Calculated properties

We ran r²SCAN on Ta3Sn in Pm-3n and found that its shear modulus is 38 GPa and its Young's modulus is 106 GPa.
We ran r2SCAN+U on Sr15PbCo8Nb8O48 in F-43m and found that its shear modulus is 116 GPa and its Young's modulus is 288 GPa.
We ran r²SCAN on Cu63Sn in #225 and found that its shear modulus is 53 GPa and its Young's modulus is 144 GPa.
We ran r2SCAN+U on Fe5Cr(PO4)6 in R3 and found that its shear modulus is 61 GPa and its Young's modulus is 162 GPa.
When CuTa2S4 in #26 is calculated with r²SCAN, the shear modulus is 50 GPa and the Young's modulus is 127 GPa.
We ran r²SCAN on K2ZrGe2O7 in #15 and found that its shear modulus is 42 GPa and its Young's modulus is 104 GPa.
We ran r²SCAN on RhSi2O(PO4)3 in #150 and found that its shear modulus is 42 GPa and its Young's modulus is 97 GPa.
When ZrTi4N6 in Cmcm is calculated with GGA-PBEsol, the shear modulus is 170 GPa and the Young's modulus is 420 GPa.
We ran r²SCAN on MgZn4Se5 in #82 and found that its shear modulus is 27 GPa and its Young's modulus is 70 GPa.
We ran r²SCAN on SiN2 in #205 and found that its shear modulus is 369 GPa and its Young's modulus is 820 GPa.
We ran r2SCAN+U on double perovskite barium nickel tungstate and found that its shear modulus is 77 GPa and its Young's modulus is 196 GPa.
We ran r²SCAN on Nb5In2 in #12 and found that its shear modulus is 55 GPa and its Young's modulus is 147 GPa.
We ran r²SCAN on Ag16Hg7PdGe8S32 in P1 and found that its shear modulus is 15 GPa and its Young's modulus is 41 GPa.
We ran r2SCAN+rVV10 on Ag2SnTe2S in #36 and found that its shear modulus is 12 GPa and its Young's modulus is 33 GPa.
When wurtzite MgSe in P63mc is calculated with r²SCAN, the shear modulus is 17 GPa and the Young's modulus is 47 GPa.
We ran r²SCAN on Lu3Ir3Ga8 in Immm and found that its shear modulus is 56 GPa and its Young's modulus is 143 GPa.